DFT results

| formula | case | functional | remark | result |
|---|---|---|---|---|
| Ga substituting for one Al atom in the top layer of Al/Rh-terminated RhAl(110) | - | rev-vdW-DF2 | this method missed its lab check on pure metals | formation energy of substitutional Ga at the Al site relative to GaH3(g) − 3/2 H2(g) and Al(s) -1.18 eV; impurity segregation energy, E(this site) − E(same site type 4.3 Å deep) -0.53 eV |
| P-substituted C54-TiSi2(111) (Si-terminated, one Si → P, site depth 4.4 Å) | unit cell with a < b < c | rev-vdW-DF2 | this method missed its lab check on pure metals; the clean surface is partly reconstructed | formation energy of substitutional P at the Si site relative to PH3(g) − 3/2 H2(g) and Si(s) -0.66 eV |
| substitutional Rh at the Ni site 0.3 Å below the Ni/Si-terminated NiSi(111) surface | b < a < c setting | rev-vdW-DF2 | this method missed its lab check on pure metals | substitution energy of Rh for Ni relative to solid Rh and ferromagnetic bulk Ni -0.60 eV; impurity segregation energy, E(this site) − E(same site type 4.0 Å deep) -0.16 eV |
| single Ir_Si defect 6.1 Å beneath the Si-terminated CoSi2(111) surface | - | RPBE on rescaled rev-vdW-DF2 geometries | the same calculation in rev-vdW-DF2 missed its lab check on pure metals; the thin clean slab is slightly more stable with its upper planes slid | substitutional formation energy E_form (Ir supplied by solid iridium, Si removed to solid silicon) 0.28 eV |
| Al in place of one Mo atom 4.0 Å below the stepped Mo(321) surface | - | BEEF-vdW on rescaled rev-vdW-DF2 geometries | the same calculation in rev-vdW-DF2 missed its lab check on pure metals | substitutional formation energy E_form (Al supplied by solid aluminum, Mo removed to solid molybdenum) -0.53 eV |
| Ir(100) slab with a single Mn-for-Ir substitution at 3.8 Å depth | - | BEEF-vdW on rescaled rev-vdW-DF2 geometries | the same calculation in rev-vdW-DF2 missed its lab check on pure metals; the real surface reconstructs, unlike this one | formation energy of substitutional Mn with respect to an isolated Mn atom and elemental solid Ir -3.84 eV |
| Rh(111) slab with a single P-for-Rh substitution at 4.3 Å depth | - | BEEF-vdW on rescaled rev-vdW-DF2 geometries | the same calculation in rev-vdW-DF2 missed its lab check on pure metals | formation energy of substitutional P at the Rh site relative to PH3(g) − 3/2 H2(g) and Rh(s) -0.22 eV |
| single Si_Al defect 5.7 Å beneath the Al-terminated NiAl(100) surface | - | rev-vdW-DF2 | this method missed its lab check on pure metals; the clean slab may be magnetic | substitutional formation energy E_form (Si supplied by solid silicon, Al removed to solid aluminum) 0.40 eV |